First-principles data

crystal	space group	case	functional	remark	result
Al1 Ca2 F1 O9 Si2 Ti1(110) slab	P1	-	r2SCAN	-	E_surf 0.97 J m⁻²
Zr(HPO3)2	P-3m1	scheme: MBD-FI, parts: layers	HSE06+MBD-FI (on r²SCAN+D4's structures)	-	E_exf (HSE06+MBD-FI) 14.3 meV/Å^2
Ag3 I6 Mn1 O18	P-1	-	HSE06	-	calculated band gap Eg 2.44 eV
Al2 Pr1 Si2	P-3m1	-	r2SCAN	-	volume per atom 21.3 A^3/atom
ordered ScMg0.75Zn0.25	P4/mmm	-	r2SCAN	the magnetic order is undecided	maximum local magnetic moment 0.23 Bohr magnetons; saturation magnetic polarisation Js 0.00 T; abs((N_↑ − N_↓)/(N_↑ + N_↓)) at EF 0.00 %; min(E_non-FM) − EFM -3 meV per magnetic atom
Bi3 O6 Sc1	R-3	Sr_Sc	the study of a defect (r²SCAN, against HSE06's band edges)	-	formation energy of the defect with the Fermi level at mid-gap, under growth conditions that favour it 0.15 eV
N8 Zr7	P-1	Zn_i	r2SCAN	-	binding energy Eb of one inserted Zn atom -0.71 eV; insertion voltage for a single Zn atom -0.36 V; volume occupied by a single inserted Zn atom 0.5 Å3; net cell magnetic moment change ΔM for one added Zn atom 0.00 Bohr magnetons
Mg15HgTe8S8	C2	(20-3) surface	r2SCAN	-	E_surf 0.46 J m⁻²